- NaKCsI3 (P2_1/m, No. 11): r²SCAN+rVV10 quadrupole coupling size (K) 1.16 MHz, highest NQR line (K) 0.642 MHz, field gradient Vzz (Na) 0.125 ×10²¹ V/m², field gradient's asymmetry (Na) 0.16, quadrupole coupling size (Na) 0.316 MHz, highest NQR line (Na) 0.158 MHz
- Cd2Mg2KAs3 (R-3m, No. 166): r²SCAN+rVV10 quadrupole coupling size (Mg) 7.42 MHz, highest NQR line (Mg) 2.23 MHz, field gradient Vzz (Cd) 18.0 ×10²¹ V/m², field gradient's asymmetry (Cd) 0.00
- Al2B3O8H (Pnma, No. 62): r²SCAN quadrupole coupling size (H) 0.281 MHz, highest NQR line (H) 0.213 MHz
- LaMg4Zn8 (I4/mmm): r²SCAN quadrupole coupling size (Mg) 0.833 MHz, highest NQR line (Mg) 0.249 MHz
- ThGeS (I4/mmm, No. 139): r²SCAN quadrupole coupling size (Ge) 92.7 MHz, highest NQR line (Ge) 15.1 MHz, field gradient Vzz (S) -2.28 ×10²¹ V/m², field gradient's asymmetry (S) 0.00, quadrupole coupling size (S) 3.83 MHz, highest NQR line (S) 1.91 MHz
- Ir2MgLa2 (P4/mbm, No. 127): r²SCAN quadrupole coupling size (Mg) 8.75 MHz, highest NQR line (Mg) 2.63 MHz
- ScNb6Sn6 (P6/mmm): r²SCAN quadrupole coupling size (Nb) 91.6 MHz, highest NQR line (Nb) 14.3 MHz
- KLuCr2O8 (P-3m1): r²SCAN quadrupole coupling size (Lu) 880 MHz, highest NQR line (Lu) 189 MHz, field gradient Vzz (Cr) -0.48 ×10²¹ V/m², field gradient's asymmetry (Cr) 0.00, quadrupole coupling size (Cr) 1.73 MHz, highest NQR line (Cr) 0.864 MHz
- FeSnRuO6 (P42nm): r²SCAN+U quadrupole coupling size (Ru) 44.1 MHz, highest NQR line (Ru) 12.9 MHz
- CuSrAs2O7 (P2_1/c, No. 14): r²SCAN+U quadrupole coupling size (Cu) 92.5 MHz, highest NQR line (Cu) 46.3 MHz
- TiK2O2Se (C2/c, No. 15): r²SCAN quadrupole coupling size (Ti) 36.1 MHz, highest NQR line (Ti) 7.33 MHz, field gradient Vzz (O) 0.93 ×10²¹ V/m², field gradient's asymmetry (O) 0.56, quadrupole coupling size (O) 0.576 MHz, highest NQR line (O) 0.164 MHz
- AlTa2Hf2C3 (P6_3/mmc, No. 194): r²SCAN quadrupole coupling size (Ta) 654 MHz, highest NQR line (Ta) 140 MHz, field gradient Vzz (Al) -4.20 ×10²¹ V/m², field gradient's asymmetry (Al) 0.00, quadrupole coupling size (Al) 14.9 MHz, highest NQR line (Al) 4.46 MHz
- NaCaAcCl6 (P-31c): r²SCAN+rVV10 quadrupole coupling size (Ca) 0.619 MHz, highest NQR line (Ca) 0.133 MHz, field gradient Vzz (Ac) 17.6 ×10²¹ V/m², field gradient's asymmetry (Ac) 0.00, field gradient Vzz (Cl) -3.81 ×10²¹ V/m², field gradient's asymmetry (Cl) 0.32
- ZnPt2Sc2 (P4/mbm, No. 127): r²SCAN quadrupole coupling size (Zn) 22.1 MHz, highest NQR line (Zn) 6.64 MHz
- ScHf3N2 (P-3m1): r²SCAN quadrupole coupling size (Hf) 195 MHz, highest NQR line (Hf) 38.9 MHz
- Ni6CuSb (P-6m2): r²SCAN quadrupole coupling size (Sb) 23.3 MHz, highest NQR line (Sb) 6.24 MHz
- ZnCuSb2 (P-3m1, No. 164): r²SCAN quadrupole coupling size (Zn) 5.40 MHz, highest NQR line (Zn) 1.62 MHz, field gradient Vzz (Sb) 4.53 ×10²¹ V/m², field gradient's asymmetry (Sb) 0.00, quadrupole coupling size (Sb) 59.5 MHz, highest NQR line (Sb) 17.8 MHz
- C22H16N2O2 (P-1): r²SCAN+rVV10 quadrupole coupling size (N) 3.14 MHz, highest NQR line (N) 2.65 MHz
- In2IrLa (Cmcm, No. 63): r²SCAN quadrupole coupling size (In) 158 MHz, highest NQR line (In) 26.2 MHz
- SnCa2SrN (P4/mmm, No. 123): r²SCAN+rVV10 quadrupole coupling size (Ca) 8.80 MHz, highest NQR line (Ca) 1.88 MHz, field gradient Vzz (Sn) -6.11 ×10²¹ V/m², field gradient's asymmetry (Sn) 0.00, field gradient Vzz (N) 0.26 ×10²¹ V/m², field gradient's asymmetry (N) 0.00
- PuC10O2N2H10Cl4 (P-1, No. 2): r²SCAN+rVV10 quadrupole coupling size (O) 1.47 MHz, highest NQR line (O) 0.442 MHz
- C28H16N4O2S2 (P-1, No. 2): r²SCAN+rVV10 quadrupole coupling size (S) 28.9 MHz, highest NQR line (S) 15.8 MHz
- AlAu6Cu (I4/mmm, No. 139): r²SCAN quadrupole coupling size (Al) 0.856 MHz, highest NQR line (Al) 0.257 MHz
- CeTl2As2O6 (C2/m, No. 12): r²SCAN+rVV10 quadrupole coupling size (As) 169 MHz, highest NQR line (As) 84.7 MHz
- NbNi6In (P4/mmm): r²SCAN quadrupole coupling size (In) 19.2 MHz, highest NQR line (In) 3.20 MHz
- NbKOBr2Cl2 (C2, No. 5): r²SCAN+rVV10 quadrupole coupling size (Cl) 16.1 MHz, highest NQR line (Cl) 8.31 MHz
- TaScBiO6 (P4_2nm, No. 102): r²SCAN quadrupole coupling size (Sc) 14.0 MHz, highest NQR line (Sc) 2.98 MHz, field gradient Vzz (Ta) -13.5 ×10²¹ V/m², field gradient's asymmetry (Ta) 0.88, quadrupole coupling size (Ta) 1032 MHz, highest NQR line (Ta) 203 MHz
- CaSr2SbO6 (P2_1/c, No. 14): r²SCAN quadrupole coupling size (Ca) 0.992 MHz, highest NQR line (Ca) 0.201 MHz, field gradient Vzz (Sb) -1.91 ×10²¹ V/m², field gradient's asymmetry (Sb) 0.76, quadrupole coupling size (Sb) 25.1 MHz, highest NQR line (Sb) 6.89 MHz
- Ni2LaGeP (I4mm, No. 107): r²SCAN quadrupole coupling size (Ni) 4.47 MHz, highest NQR line (Ni) 2.53 MHz, field gradient Vzz (Ge) 11.5 ×10²¹ V/m², field gradient's asymmetry (Ge) 0.00, quadrupole coupling size (Ge) 54.6 MHz, highest NQR line (Ge) 9.09 MHz
- SbClF10 (Pbcm, No. 57): r²SCAN+rVV10 quadrupole coupling size (Cl) 40.1 MHz, highest NQR line (Cl) 20.6 MHz
- Zn2Cu3Ca2 (C2/m, No. 12): r²SCAN quadrupole coupling size (Zn) 19.8 MHz, highest NQR line (Zn) 5.92 MHz
- V2Ti2AlS8 (Imm2, No. 44): r²SCAN quadrupole coupling size (Ti) 12.3 MHz, highest NQR line (Ti) 2.58 MHz, field gradient Vzz (V) -2.65 ×10²¹ V/m², field gradient's asymmetry (V) 0.71, quadrupole coupling size (V) 3.33 MHz, highest NQR line (V) 0.675 MHz